Calculated properties

| formula | symmetry | method | result |
|---|---|---|---|
| orthorhombic Ca₆Pt₅ | Immm, no. 71 | DFT (r2SCAN) | density of states at the Fermi level 0.28 per eV per atom |
| trigonal Ag₂NiS₆Ti₂ | P3̄1m, no. 162 | DFT (r2SCAN) | calculated E_g 0.7 eV |
| tetragonal Cl₄CsKPb | I4mm, no. 107 | r2SCAN+rVV10 | volume per atom 37 A^3/atom |
| Sc6MgRu5 | Immm | DFT (r2SCAN) | volume per atom 17 A^3/atom |